Computed values

Compound & Space group & Case & Theory & Remark & Result \\
\hline
ZnRh5Fe4(1 1 0) surface & #123 & 6.3 Å film & r2SCAN meta-GGA & - & γ_surf 2.17 J/m² \\
CaGa4O7 & C2/c & Mo substituting for Ga (site 2 of 2), 1 in 16 & r2SCAN+rVV10 & doubtful: differences from other cells or methods may come from unequal k-meshes, smearings or other settings & largest single-site spin moment (m_max) 0.648 μB \\
FeCaSbO5 & #15 & Mn_Fe, 1 in 4 & HSE06 hybrid DFT & - & lattice parameter a 6.661 angstrom; lattice parameter b 9.229 angstrom; length of lattice vector c 7.364 angstrom; average distance from the dopant site to its 4 nearest neighbors 1.860 angstrom; atomic volume change ΔΩ/Ω0 -0.901 % \\
Ti3Ta2C4 & C2/m & - & r2SCAN+SOC & - & density of electronic states g(E) within roughly 0.2 eV on either side of the Fermi level 0.290 states/eV per atom \\
GaMn & #166 & - & DFT (PBEsol) & - & ΔHf -0.12 eV atom⁻¹ \\
GeSc2Te4 & #160 & P_Te (site 1 of 4), 25% P & r2SCAN+rVV10 & - & lattice parameter a 3.949 angstrom; length of lattice vector c 41.43 angstrom; average distance from the dopant site to its 3 nearest neighbors 2.468 angstrom; atomic volume change ΔΩ/Ω0 -9.390 % \\
AlIn2Sc3 & #123 & Ge_In, 1 in 8 & rVV10 & doubtful: it includes the strain energy of another functional's geometry & substitution energy -0.09 eV \\
Al4Pd3PtCa2 & #115 & - & r2SCAN meta-GGA & - & lattice parameter a 4.348 angstrom; length of lattice vector c 9.975 angstrom \\